{"formula": "free-standing (001) slab of nonpolar orthorhombic (Pbcn) HfO₂ with 6 cation layers", "case": "indices defined for lattice constants 4.9, 5.7, 5.2 Å, nothing adsorbed", "xc": "r²SCAN+rVV10", "remark": "not checked against measurements; the k-mesh can miss a band edge", "electron affinity from the bulk CBM, averaged over both surfaces [eV]": 2.30}
{"formula": "isolated slab of 6 cation layers cleaved from bulk brookite TiO₂ parallel to (100)", "case": "both surfaces with 1 × (2 Cl in place of one O) per 28 Å² cell each, indexed to a 9.2 Å × 5.4 Å × 5.1 Å cell", "xc": "r²SCAN+rVV10", "remark": "not checked against measurements; the k-mesh can miss a band edge", "electron affinity from the bulk CBM, averaged over both surfaces [eV]": 5.87}
{"formula": "freestanding (110)-oriented tetragonal ZrO₂ (P42/nmc) thin film with a thickness of 6 cation layers", "case": "Miller indices referred to a 3.6 × 3.6 × 5.2 Å cell, 4 H₂O adsorbed per 26 Å² surface cell on each side", "xc": "r²SCAN+rVV10", "remark": "not checked against measurements; some molecules are loosely bound and turn easily; sensitive to the arrangement of H; the k-mesh can miss a band edge", "electron affinity from the bulk CBM, averaged over both surfaces [eV]": 2.13}
{"formula": "substrate-free Hf₀.₅Zr₀.₅O₂ film with a thickness of 8 cation layers, cut parallel to the (101) plane of the polar Pca21 crystal", "case": "polar axis [001], Hf planes alternating with Zr planes, adsorbed F⁻ (positive face) and F on O sites (negative face), each at a coverage of 1 per 37 Å²", "xc": "one-shot HSE06 on r²SCAN+rVV10 orbitals and geometries", "remark": "not checked against measurements; the k-mesh can miss a band edge", "bulk-referenced electron affinity (positive polarization face) [eV]": 2.05, "electron affinity E_vac − E_C (bulk E_C, surface with negative bound polarization charge) [eV]": 2.56}